Calculations on the etch step (*N)SiF3 + SF4(g) → *N(SF3) + SiF4(g) (SF4 breaking the last Si-N back bond; once the site has reacted with 2 HF; the site also has a dative bond) on (0001) surface of β-Si3N4 terminated by NH2 (6.0 nm⁻²) and NH (6.0 nm⁻²) (1.50 nm² surface cell) with r2SCAN+rVV10 (remark: this method missed its lab check on barriers; a higher saddle may lie on the way; other bonds change too; the reference surface relaxed to a lower form; the saddle covers only a later part of the step) yield an E_a (from the adsorbed state) of 1.71 eV and a ΔE‡ measured from the separated reactants of 1.10 eV.
With r2SCAN+rVV10, we obtain for the reaction O-H* + O-Sn(OH)3* → (O)2Sn(OH)2* + H2O (condensation; following O-H* + SnCl4 → O-SnCl3* + HCl and then O-SnCl3* + H2O → O-SnCl2(OH)* + HCl and then O-SnCl2(OH)* + H2O → O-SnCl(OH)2* + HCl and then O-SnCl(OH)2* + H2O → O-Sn(OH)3* + HCl; the grafted Sn is bonded to one O and one OH of the surface) on hydroxylated rutile SnO2(110) with 4.7 terminal OH and 4.7 μ-OH per nm² (1.29 nm² surface cell) (remark: not checked against measurements; sensitive to the slab's thickness) an energy barrier of 0.08 eV and an energetic span δE, max(E_j − E_i) with state j after state i, desorption included of 1.36 eV.